Computed values

| compound | symmetry | case | functional | remark | hole effective mass (harmonic mean over directions) [m_0] |
|---|---|---|---|---|---|
| BaPbTi2O6 | Amm2 | - | PBEsol+U | doubtful | 1.315 |
| NaGeNO | Pca2_1, orthorhombic | sheared by +4.5% between the [001] and [010] axes | PBEsol | doubtful | 2.853 |
| cubic CsGeBr3 | Pm-3m | - | PBEsol | - | 0.038 |
| BiHfSrKO6 | F-43m, cubic | - | r²SCAN | doubtful | 1.342 |